1. (121)-oriented orthorhombic YNiO3 perovskite surface: r2SCAN adsorption energy of the undissociated H2 molecule with the r²SCAN meta-GGA -0.14 eV
2. BaSc2Si3O10 in P21/m, #11: r2SCAN calculated energy gap 5.42 eV
3. Zr3Si2 in P4/mbm, #127: r2SCAN+rVV10 net spin moment 0.00 μ_B/atom
4. LaSiO in P4/nmm, #129: r2SCAN volume 20.7 Å3/atom